Computed values

formula  symmetry  case  functional  remark  result
polar o-phase (Pca21) ZrO2 (011) film with 8 layers of metal ions and vacuum on both sides  -  c is the polar axis, O adatoms bound as peroxide, 3 per 38 Å² on each surface  r2SCAN+rVV10  not checked against measurements; includes the effect of the field from its faces' net charge; rough, as the bare film leaves this phase  energy of the peroxide-bearing film minus that of the bare film and the O2 consumed, per added O 0.643 eV
In-Ga-Zn oxide (amorphous, 5:1:6 metal atomic ratio)  -  O atom (bonded to 4 Zn; 3.14 Å from the defect) at an O vacancy holding two H (charge +2; as one H on metal and a hydroxyl; the missing O was bonded to 2 In and 1 Ga; nearest metals Ga at 1.7 Å, In at 2.1 Å, Zn at 3.2 Å, In at 3.3 Å and Zn at 3.4 Å)  HSE06 on r2SCAN geometries  such values missed their lab check; a learned potential made the glass; the sign means little, as η is near 1  ¹⁷O quadrupole coupling C_Q (eQV_zz/h) 2.65 MHz
gas-phase dissociative ionization e⁻ + Ru(allyl)Br(CO)2 → Ru(allyl)Br(CO) + CO⁺ + 2 e⁻  -  -  ωB97M-V//ωB97X-D3(BJ)  not checked against measurements  thermochemical threshold E_th(0 K) 15.35 eV
crystalline Si3Ge (P-4m2) with 7.5×10²⁰ cm⁻³ of N impurities at 2.08% Si-site occupancy  -  ordered alloy, periodic array of neutral dopants, site beside 4 Si, at the undoped r2SCAN lattice, site symmetry m, no spin-orbit coupling  HSE06 on r2SCAN geometries  not checked against measurements  doping-induced shift of the lowest level of the split valence band edge (majority spin) -0.140 eV; spectral wt. (lowest VB-edge sublevel, maj. spin) 13 %; change in energy with doping of the next-to-lowest level split from the top of the valence band, for majority spin -0.087 eV; spectral weight of the next-to-lowest majority-spin level formed by the splitting of the top of the valence band 45 %; shift on doping of the third-lowest level into which the valence band edge splits (majority spin) 0.134 eV; spectral weight of the third-lowest level into which the valence band edge splits (majority spin) 30 %
atomic chlorine adsorbed on iridium (111)  -  -  rev-vdW-DF2  -  ΔE_ZPE,ads 0.03 eV; total net Bader charge summed over the adsorbate atoms -0.32 e; work function shift on adsorption at 1 adsorbate per 1.03 nm² -0.20 eV; upper end of the adsorbate's harmonic vibrational spectrum 223 cm-1
Si2N2O  Cmc21  Fe on Si's site, charge 0, spin 2, about C1 symmetry, nucleus: Fe with 1 O at 1.77 Å and 3 N at 1.81 to 1.88 Å, part of the defect and with the most spin  PBEsol on HSE06 geometries  -  Voronoi atomic spin population ρ 3.075 electrons
HZO (HfZrO4)  Pc  O–O defect pair (O_i–O_i), polar orthorhombic phase, Hf and Zr in alternate (001) planes, charge -1, spin 1/2, about C1 symmetry, nucleus: Zr with 9 O at 2.04 to 2.82 Å, 2.1 Å from the atom with the most spin  r2SCAN on HSE06 geometries  this charge is never the stable one  quadrupole interaction constant eQV_zz/h for zirconium-91 29.9 MHz; Voronoi atomic spin population ρ -0.014 electrons
3C-silicon carbide  F-43m  vacancy–N defect pair (V_C–N_C), ground-state structure at each charge state q  r²SCAN  not checked against measurements  V_rel (q = 0) -2.6 Å³; lowest (most negative or least positive) strain derivative of the formation energy among defect orientations, (001) biaxial tension, q = 0 25 meV/%; maximum dE_f/dε over defect orientations for biaxial tensile strain in the (001) plane, charge state 0 61 meV/%; strain derivative of the defect formation energy for uniaxial stress along [110] (tensile strain positive), charge state 0, minimum over defect orientations -105 meV/%; strain derivative of the defect formation energy for uniaxial stress along [110] (tensile strain positive), charge state 0, maximum over defect orientations 170 meV/%